Computed values

r²SCAN gives an ordered alloy with B on 1 of 2 Al sites in AlN (P63mc) (wurtzite structure, neutral AlBN2 cell of symmetry Cm, B fills whole (0001) planes, in shear on (10-10) along [-12-10], other stresses relaxed) (remark: the cell distorts with no load, and only one orientation of that was followed; B has broken a bond, so the cell is no longer wurtzite) an Al-N bond length (most elongated bond of this type) under a shear strain of 0% of 1.906 Å, an Al-N bond length (most elongated bond of this type) under a shear strain of 1.4% of 1.910 Å, an Al-N bond length (most elongated bond of this type) under a shear strain of 3.5% of 1.915 Å, an Al-N bond length (most elongated bond of this type) under a shear strain of 7% of 1.924 Å, an Al-N bond length (most elongated bond of this type) under a shear strain of 10.5% of 1.932 Å and an Al-N bond length (most elongated bond of this type) under a shear strain of 12.2% of 1.935 Å.